With r2SCAN+rVV10, we obtain for Ta3W2Mo2 (P-1) a formation energy of -0.09 eV/atom.

With hybrid DFT (HSE06), we obtain for fcc Ir (Fm-3m) a density of states within about 0.4 eV of the Fermi level of 0.688 states/eV per atom.

With WC, we obtain for a (100) film of WRh2Cu (approximately 8 Å in thickness, {110}-oriented with respect to the parent tetragonal axes) a density of states within about 0.2 eV of the Fermi level of 1.041 states/eV per atom.

With hybrid DFT (HSE06), we obtain for the Ti3VAl2N2(11-20) surface (P3m1) (5.9 Å thin film) a work function of 3.35 eV.

Calculations on the Au2GeBi2(0 1 0) surface (P-1) (6.0 Å thin film) with hybrid DFT (HSE06) yield a work function of 4.34 eV.

With DFT (r2SCAN), we obtain for a substitutional Sr impurity at the La site in La3CSb (Pm-3m) (substituted fraction x = 1/24) a substitution energy of 0.41 eV.

With EAM (force field), we obtain for Ag4CuPd5 (Amm2) a shear modulus (Hill average) of 40.38 GPa, a Young's modulus (Hill average) of 110.9 GPa, a highest zone-centre vibration of the computed cell of 202.7 cm⁻¹, an energy of mixing from Ag2Cu3 and Ag2Pd3 in the I4/mmm structure of -1.768 meV/atom, a Poisson's ratio (Hill average) of 0.374 and a longitudinal speed of sound in a polycrystal of 4.240 km/s.

Calculations on a neutral Cu interstitial in TiCuSb (I4/mmm) (30-atom cell) with DFT (r2SCAN) yield a density of states within about 0.4 eV of the Fermi level of 0.606 states/eV per atom.

With DFT (r2SCAN), we obtain for a neutral Cu vacancy in Cs5CuO2Te (P4/mmm) (36-atom cell) (remark: doubtful) a net spin moment of the cell of 1 μB.

Calculations on a substitutional Pb impurity at the Tl site in KTlTe2 (I4/mcm) (substituted fraction x = 1/8) with r2SCAN+rVV10 (remark: doubtful) yield a net spin moment of the cell of 0.500 μB and a largest spin moment on one atom of 0.061 μB.

With HISS+SOC, we obtain for the MgCu2SnSe4(1 1 0) surface (Pmn21) (10.6 Å thin film) an ionization energy of 5.81 eV.

Calculations on Sr3RhIn3Sn2 (P-62m) with SevenNet-l3i5 (machine-learned potential) yield an elastic constant C44 of 19.76 GPa, a Poisson's ratio (Hill average) of 0.351, a longitudinal speed of sound in a polycrystal of 2.908 km/s, a transverse speed of sound in a polycrystal of 1.393 km/s and an elastic Debye temperature of 152.9 K.

With vdW-DF3-opt2, we obtain for the (110) surface of Ta5VMo4 (P4/mmm) (9.0 Å film) a density of states within about 0.2 eV of the Fermi level of 0.958 states/eV per atom.

With hybrid DFT (HSE06), we obtain for the (010) surface of K2N2Cl (C2/m) (10.5 Å film) (remark: doubtful: it includes the strain energy of another functional's geometry) a surface energy of 0.23 J/m2.

Calculations on the Pt2Pd4In(1 1 0) surface (C2/m) (10.7 Å thin film) with mBEEF yield a computed band gap of 0.00 eV.

Calculations on Ti2SnO6 (P-31m) with SevenNet-0 (machine-learned potential) yield a volume of 11.1 Å³/atom.

Calculations on the GdAgSi(10-10) surface (P-62m) (12.1 Å thin film) with HSEsol yield a density of states within about 0.2 eV of the Fermi level of 0.161 states/eV per atom, a spin polarisation near the Fermi level of 57.59 % and a largest spin moment on one atom of 7.104 μB.

Calculations on the SrPtIn(10-10) surface (P-62m) (13.1 Å thin film) with SOGGA (remark: doubtful: it includes the strain energy of another functional's geometry) yield a surface energy of 0.90 J/m2.

Calculations on BaPtAl2 (Cmcm) with r2SCAN+SOC yield a volume of 24.4 Å³/atom.

With DFT (r2SCAN), we obtain for a substitutional Bi impurity at the Sn site in Ni3Sn (I4/mmm) (substituted fraction x = 1/8) a density of states within about 0.4 eV of the Fermi level of 0.896 states/eV per atom.

Calculations on a sheet of Mo3VSe7Te (Cm) (1L) with DFT (LDA) (remark: doubtful) yield a work function of 5.52 eV.

With DFT (PBEsol), we obtain for a substitutional Pd impurity at the In site in Ni3Sn-type Ti3In (substituted fraction x = 1/6) a substitution energy of 0.29 eV.

Calculations on a neutral Cd antisite on the Hg site in Cd4HgZnSe6 (P3m1) (48-atom host supercell) with MN12-SX yield a computed widest gap near the Fermi level of 1.152 eV and a computed gap between filled and empty levels of 1.152 eV.

With DFT (r2SCAN), we obtain for a neutral Ca-on-Zn antisite in CaZn2P2 (P-3m1) (30-atom cell, from the pure elements) a formation energy of -0.23 eV.

Calculations on Ga2AlP3 (C222) with DFT (LDA) (remark: doubtful: it includes the strain energy of another functional's geometry) yield a formation energy of -0.46 eV/atom.

Calculations on the TaAl(1 0 0) surface (I41/amd) (9.8 Å thin film) with optB88-vdW (remark: doubtful: it includes the strain energy of another functional's geometry) yield a surface energy of 2.20 J/m2.

With hybrid DFT (HSE06), we obtain for the YNi2Al2(1 0 0) surface (I4/mmm) (3.9 Å thin film) (remark: doubtful: it includes the strain energy of another functional's geometry) a surface energy of 1.67 J/m2.

Calculations on the (10-10) surface of WMoRu6 (P-3m1) (9.4 Å film) with DFT (r2SCAN) yield a mean distance to the nearest neighbour of 2.619 Å, a distance between the film's outermost nuclei of 7.736 Å and a shortest distance between two atoms of 2.559 Å.

Calculations on Fr2GeAs2 (C2/c) with hybrid DFT (HSE06) yield a computed widest gap near the Fermi level of 1.451 eV and a computed gap between filled and empty levels of 1.451 eV.

Calculations on a (10-10) film of Sr2Pt3Zn6 (about 13 Å thick, orientation given in the ordered crystal's axes, with gold in place of the outermost platinum) with DFT (PBEsol) yield a mean distance to the nearest neighbour of 2.638 Å, a height between the outermost atoms of 11.80 Å and a distance from a replaced site to the nearest atom of the rest of the film of 2.528 Å.

Calculations on a substitutional Pd impurity at the Cu site in Cu2CdGeTe4 (I-42m) (substituted fraction x = 1/8) with DFT (r2SCAN) yield a substitution energy of 0.25 eV.

Calculations on FePd6Hg (P4/mmm) with DFT (PBEsol) yield a computed band gap of 0.00 eV.